First-principles data

DFT-HSE06 gives Bi2Ca2SSr2 [#69] an a-axis length of 5.232 Å, a cell length c of 17.43 Å, a calculated density of 4.912 g/cm^3, an average nearest-neighbor distance of 2.955 Å and a mean Sr NN distance of 3.029 Å.
DFT-r2SCAN gives a nickel dopant on a cobalt site (NiCo) in CoLa [#166] (site fraction 1/14) an a-axis length of 3.999 Å, a cell length c of 22.29 Å, an average of the 3 shortest interatomic distances from the doping site of 2.353 Å and a per-atom volume change ΔV/V0 of 0.170 %.
DFT-PBEsol gives a (110)-oriented film of RuTa5W4 (approximately 9 Å thick) an a-axis length of 4.511 Å, a length of lattice vector b of 16.04 Å, an average nearest-neighbor distance of 2.691 Å and a separation of the outermost nuclei along the surface normal of 6.752 Å.
DFT-r2SCAN gives a chromium dopant on a magnesium site (CrMg) in B8 MgTe (site fraction 1/24) an a-axis length of 4.203 Å, a cell length c of 6.852 Å, an average of the 6 shortest interatomic distances from the doping site of 2.932 Å and a per-atom volume change ΔV/V0 of -0.407 %.
DFT-PBEsol gives a copper dopant on a palladium site (CuPd) (site 1 of 4) in Ag2CrPd9 [#123] (site fraction 1/18) (remark: not the ground state) an a-axis length of 3.886 Å, a cell length c of 11.60 Å, an average of the 12 shortest interatomic distances from the doping site of 2.667 Å and a per-atom volume change ΔV/V0 of -0.799 %.
DFT-r2SCAN gives a gold dopant on a zirconium site (AuZr) in scheelite-type O4SiZr (site fraction 1/8) an a-axis length of 4.732 Å, a cell length c of 10.67 Å, an average of the 8 shortest interatomic distances from the doping site of 2.303 Å and a per-atom volume change ΔV/V0 of 1.032 %.
DFT-r2SCAN gives a silicon dopant on a ruthenium site (SiRu) in orthorhombic B2Ru (x_Si = 12.5%) an a-axis length of 2.881 Å, a length of lattice vector b of 4.631 Å, a cell length c of 4.000 Å, an average of the 8 shortest interatomic distances from the doping site of 2.148 Å and a per-atom volume change ΔV/V0 of -0.720 %.
DFT-r2SCAN predicts that a silicon dopant on an aluminum site (SiAl) in AlGeLa [#194] (site fraction 1/12) has an a-axis length of 4.283 Å, a cell length c of 17.84 Å, an average of the 3 shortest interatomic distances from the doping site of 2.476 Å and a per-atom volume change ΔV/V0 of -0.404 %.
DFT-r2SCAN gives a substitutional zirconium dopant (ZrNa) in Na [#229] (site fraction 1/32) an a-axis length of 4.183 Å, an average of the 8 shortest interatomic distances from the doping site of 3.531 Å and a per-atom volume change ΔV/V0 of -3.058 %.
DFT-r2SCAN predicts that As2Ba2Mn2O [#12] has an a-axis length of 12.04 Å, a length of lattice vector b of 4.200 Å and a cell length c of 7.529 Å.
DFT-r2SCAN gives a scandium dopant on a nickel site (ScNi) in trirutile NiO6Ta2 (site fraction 1/4) an a-axis length of 4.749 Å, a cell length c of 9.158 Å, an average of the 6 shortest interatomic distances from the doping site of 2.103 Å and a per-atom volume change ΔV/V0 of 1.399 %.
r²SCAN+D3(BJ) gives a molybdenum dopant on an antimony site (MoSb) (site 1 of 3) in SbTe [#164] (site fraction 1/18) an a-axis length of 4.278 Å, a cell length c of 24.08 Å, an average of the 6 shortest interatomic distances from the doping site of 2.847 Å and a per-atom volume change ΔV/V0 of -0.647 %.
DFT-r2SCAN gives I substituting for Te (site 2 of 4) in Sb6S2Te7 [C2/m] (1 in 21) an a-axis length of 21.44 Å, a length of lattice vector b of 4.289 Å, a cell length c of 14.26 Å, an average of the 6 shortest interatomic distances from the doping site of 3.345 Å and a per-atom volume change ΔV/V0 of 1.520 %.
DFT-r2SCAN predicts that a carbon dopant on a nitrogen site (CN) in NSnY2 [#194] (site fraction 1/8) has an a-axis length of 3.558 Å, a cell length c of 15.31 Å, an average of the 6 shortest interatomic distances from the doping site of 2.455 Å and a per-atom volume change ΔV/V0 of 0.891 %.
DFT-r2SCAN gives a magnesium dopant on a silver site (MgAg) in AgAu2 [#70] (site fraction 1/8) an a-axis length of 5.851 Å, a length of lattice vector b of 5.854 Å, a cell length c of 24.42 Å, an average of the 12 shortest interatomic distances from the doping site of 2.896 Å and a per-atom volume change ΔV/V0 of -0.127 %.
DFT-r2SCAN predicts that Hf substituting for Ti (site 2 of 3) in MgTi5Ni6 [C2/m] (1 in 10) has an a-axis length of 7.408 Å, a length of lattice vector b of 12.79 Å, a cell length c of 4.251 Å, an average of the 8 shortest interatomic distances from the doping site of 2.653 Å and a per-atom volume change ΔV/V0 of 1.728 %.